formula & symmetry & system & theory & remark & result \\
\hline
InAlAsSb & R3m & +6.75% [0001]/[112̄0] shear strain & PBE & doubtful & density of states within about 0.2 eV of the Fermi level 0.037 states/eV per atom \\
La2RuAlO6 & P4/mmm & - & SevenNet-0 (machine-learned potential) & - & bulk modulus 192 GPa \\
SnHgSeTe & Pm & +1.6% biaxial strain in the (100) plane & rVV10 & doubtful: the k-mesh, or the interpolation on it, may be too coarse & density of states within about 0.2 eV of the Fermi level 0.435 states/eV per atom \\
2H-Si₀.₅Ge₀.₅ & - & - & PBE & - & energy relative to the P3m1 structure 4.26 meV/atom \\
Al₆NP₃Sb₂ & P3m1 & - & MACE-MPA-0 (machine-learned potential) & - & energy of formation -0.36 eV per atom \\
Hf2S & P63/mmc & at 8 GPa & PBE & - & lowest optical phonon at the zone centre (negative if imaginary) 78.43 cm⁻¹ \\
ZrPtS4 & P2/m & - & GW (G0W0@PBE) & - & calculated band gap 1.23 eV \\
PZO & P4mm & (001) in-plane biaxial strain of +1.5%, no out-of-plane cell relaxation & LDA & - & energy relative to the unstrained cell 6.490 meV/atom; mean in-plane stress, positive in tension 4.791 GPa \\